When an O atom (bonded to 4 In; 2.69 Å from the defect) at an O vacancy holding one H (charge +1; as H on metal; the missing O was bonded to 4 In; nearest metals In at 2.1 Å, In at 2.2 Å, In at 2.3 Å, In at 2.6 Å and In at 3.5 Å) in amorphous In-Ga-Zn-O (In:Ga:Zn = 10:1:1) is calculated with r2SCAN (remark: not checked against measurements; a learned potential made the glass; without the cell's charged background, about 0.2 eV higher per unit of positive charge; with the core hole its sign may differ), the initial-state O 1s core-level shift (CLS) from the mean O binding energy in the defect-free film is 0.51 eV and the initial-state contribution to the O 1s binding energy shift, referenced to the same atom with no defect present is -0.01 eV.